compound & space group & system & theory & shortest hydrogen-copper distance [Å] \\
\hline
Cu & Fm-3m & Ti-H pair (Ti on Cu's site and interstitial H), 108-site supercell, 3.15 Å apart, sharing 3 host neighbours, H beside 6 Cu & DFT-r2SCAN & 1.83 \\